## Mo2PtC in P-3m1, (10-10) surface, 7.5 Å film
DFT-HSE06 results
DOS near EF (about ±0.2 eV): 0.407 states/eV per atom

## Ag₃Mg₃Pd₂ (101̄0) in P6̄2m, 18.8 Å thick film
DFT (LDA) results
DOS near EF (about ±0.2 eV): 0.330 states/eV per atom

## MgNi2P2 in I4/mmm, (100) surface, 11.5 Å film
DFT-PBEsol results
DOS near EF (about ±0.2 eV): 0.431 states/eV per atom

## CaCu₂GaGe (100) in Imm2, 12.0 Å thick film
HSE03 results
DOS near EF (about ±0.2 eV): 0.249 states/eV per atom

## LaNiRhSi₂ (100) in P4/nmm, 6.1 Å thick film
DFT-HSE06 results
DOS near EF (about ±0.2 eV): 0.549 states/eV per atom

## ordered Ta₀.₅Nb₀.₅W₂ (112̄0) in P3̄m1, 9.0 Å thick film
optPBE-vdW results
DOS near EF (about ±0.2 eV): 0.739 states/eV per atom

## La3Zn2Ga in Cmmm, (100) surface, 7.8 Å film
DFT-r2SCAN results
remark: doubtful
DOS near EF (about ±0.2 eV): 0.727 states/eV per atom

## Ag₂In (010) in Pnma, 6.3 Å thick film
DFT-PBEsol results
remark: doubtful
DOS near EF (about ±0.2 eV): 0.391 states/eV per atom

## Ga₈Pt₆Si (0001) in R3̄, 10.5 Å thick film
r2SCAN+SOC results
DOS near EF (about ±0.2 eV): 0.283 states/eV per atom

## Ce₄N₂Se₃, thin (110)-oriented layer, ≈8 Å thick, Se → S substitution at the outermost Se sites
DFT-PBEsol results
DOS near EF (about ±0.2 eV): 2.960 states/eV per atom
spin polarisation in the vicinity of the Fermi level: 87.23 %
largest atomic spin magnetic moment: 0.756 μ_B

## B19 PtV
DFT-r2SCAN results
DOS near EF (about ±0.2 eV): 0.966 states/eV per atom
average Fermi velocity: 3.291 10⁵ m/s

## CuNbPt, thin (112̄0)-oriented layer, ≈9 Å thick, Cu → Ni substitution at the outermost Cu sites
DFT-HSE06 results
DOS near EF (about ±0.2 eV): 0.666 states/eV per atom

## ordered TiNiGe₀.₅Si₀.₅ (010) in Pmc2₁, 21.1 Å thick film
r2SCAN+rVV10 results
DOS near EF (about ±0.2 eV): 0.485 states/eV per atom

## MoV₆, thin (100)-oriented layer, parent-cubic {332} orientation, thickness of about 9 Å, with replacement of the outermost vanadium by titanium
DFT-r2SCAN results
DOS near EF (about ±0.2 eV): 1.511 states/eV per atom

## Sr2Au3Ga6 in P-62m, (10-10) surface, 13.6 Å film
r2SCAN+rVV10 results
DOS near EF (about ±0.2 eV): 0.357 states/eV per atom

## Ag₅BiTe₆ (010) in C2/m, 18.6 Å thick film
DFT-PBEsol results
DOS near EF (about ±0.2 eV): 0.558 states/eV per atom

## ordered Sr₀.₅Ca₂.₅Mg₂ (110) in P4/mmm, 11.1 Å thick film
DFT-HSE06 results
DOS near EF (about ±0.2 eV): 0.844 states/eV per atom

## Pd₂SnY in P6₃/mmc
DFT-HSE06 results
DOS near EF (about ±0.2 eV): 0.389 states/eV per atom

## AlLa₂Si (100) in P2₁/m, 11.7 Å thick film
DFT-r2SCAN results
DOS near EF (about ±0.2 eV): 1.133 states/eV per atom

## Ga₃RhSc₄ in P4/mmm
DFT-HSE06 results
DOS near EF (about ±0.2 eV): 0.340 states/eV per atom

## BaNi₃ in P6₃/mmc
DFT-PBEsol results
DOS near EF (about ±0.2 eV): 0.927 states/eV per atom
GH: 33.97 GPa
Young's modulus (Voigt–Reuss–Hill average): 89.46 GPa
C11: 207.4 GPa
C12: 66.51 GPa
C13: 21.36 GPa

## Al₂La₃Sn₂ in Immm
HSEsol results
DOS near EF (about ±0.2 eV): 0.748 states/eV per atom

## N₂TiV₂W (010) in Imm2, 4.2 Å thick film
DFT-HSE06 results
DOS near EF (about ±0.2 eV): 0.289 states/eV per atom

## Ir₂Sc₄Si, thin (0001)-oriented layer, thickness ≈ 15 Å, indices referred to the ordered cell, Y substituted for the outermost Sc
DFT-HSE06 results
DOS near EF (about ±0.2 eV): 0.428 states/eV per atom